{"compound": "amorphous InGaZnO4 of low density (5.24 g/cm³)", "system": "In atom (bonded to 5 O at 1.99 to 2.35 Å), defect-free, quenched sample 4", "method": "r²SCAN with semicore states", "remark": "such values missed their lab check, which had only other elements; a learned potential made the glass; the sign means little, as η is near 1", "C_Q(¹¹⁵In) [MHz]": -233}